First-principles data

Compound, Space group, Functional, Result
Ag1 Al2 Sc2, P4/mbm, DFT (r2SCAN), bandwidth of hyperbolic dispersion 0.00 eV; avg. Im ε_inter for λ from 800 to 2500 nm 31
Ag1 Br4 Ir1, C2/m, r2SCAN+SOC, r2SCAN+SOC band gap 0.96 eV
Ni3 Sb4 Y3, I-43d, DFT (r2SCAN), DOS at E_F with SOC 0.48 per eV per atom
Ag1 Ba1 In5, P4/mmm, DFT (r2SCAN), optical reflectivity R at 450 nm 71 %; optical reflectivity R at 550 nm 73 %; optical reflectivity R at 633 nm 77 %; optical reflectivity R at 650 nm 77 %
SrCr3Ti4O12, Im-3, r2SCAN+U, highest NQR transition frequency for O 0.401 MHz
Fe1 La4 O1 S6, Cm, DFT (r2SCAN), max. atomic-sphere spin moment m_s 3.29 μ_B
Si1 Ti1 Y1, P4/nmm, DFT (r2SCAN), d(log moment)/d(log volume) 0.49; bulk modulus −V(∂P/∂V) 93.5 GPa
Ag1 Ca1 In6, P4/mmm, DFT (r2SCAN), calculated band-gap energy 0.00 eV
Cr1 F5 V1, C2/c, r2SCAN+U, elastic stiffness constant C46 7.9 GPa
C2H7GdO8S, P-1, r2SCAN+rVV10 shifted to the HSE06 gap, long-wavelength refractive index 1.63; ε_inf 2.64; n at 589 nm 1.64; optical birefringence (λ → ∞) 0.061; birefringence Δn at 589 nm 0.064; Abbe value 77
Eu5 O15 Ta4, P-3m1, DFT (r2SCAN), number of electrons in occupied 5d states per Eu atom 0.8; centre of gravity of the occupied Eu 5d states with respect to the Fermi energy -6.05 eV; number of electrons in occupied 4f states per Eu atom 6.8; centre of gravity of the occupied Eu 4f states with respect to the Fermi energy -0.21 eV; number of electrons in occupied 5d states per Ta atom 2.4; centre of gravity of the occupied Ta 5d states with respect to the Fermi energy -7.14 eV
RhAsS, Pmn21, DFT (r2SCAN), number of electrons in occupied 3p states per S atom 4.4; VBM-referenced center of mass of the occupied S 3p partial DOS -4.52 eV
Ge1 Hf1 Ru4 Zn2, P4/mmm, DFT (r2SCAN), DOS at E_F with SOC 0.74 per eV per atom
Fr2KEuF6, Fm-3m, hybrid DFT (HSE06), calculated band-gap energy 5.28 eV
Cr1 O3 V1, P1, r2SCAN+U, separation of the two highest valence bands in the VBM spin channel 0.04 eV
In4 Mg9, I4/m, DFT (r2SCAN), real part of the dielectric function at 633 nm -34; imaginary permittivity ε″ at 633 nm 18